Calculated properties

formula  space group  case  theory  computed band gap Eg [eV]  measured
La1 Te1  Fm-3m  using the LaSe cell parameters  AM05  0.00  unstrained La1 Te1 (NaCl type, Fm-3m): band gap = 0 eV (a metal, no gap)
Ce1 Ga2 Sb1 Ti2  P4mm  external pressure of 0.5 GPa  PBE  0.00  -